Simulation summary

Within HSE06, MoTaN2 (No. 187) (remark: doubtful: it includes the strain energy of another functional's geometry) is found to have a formation energy of -0.67 eV/atom.

Within N12, Au substituting for Ga (5-fold site) in La2Cu4Ga3Sn (C222) (1 in 9) is found to have a density of states within about 0.4 eV of the Fermi level of 0.551 states/eV per atom.

Within r²SCAN, substitutional Zn on the Al site (ZnAl) (9-fold site) in Al6IrLa (No. 123) (1 out of 24) is found to have a substitution energy of 0.61 eV.

Within PBEsol, a neutral N interstitial in ScTiP (P4/nmm) (48-atom cell) is found to have a density of states within about 0.4 eV of the Fermi level of 0.759 states/eV per atom.